Computed values

* Cu2B2SSe3 (C2): r²SCAN mean distance from Se to its 2 nearest neighbours 2.090 Å
* CaFeF6 (R-3): CHGNet 0.3.0 (machine-learned potential) (remark: without LO-TO splitting) highest zone-center phonon frequency 798 cm⁻¹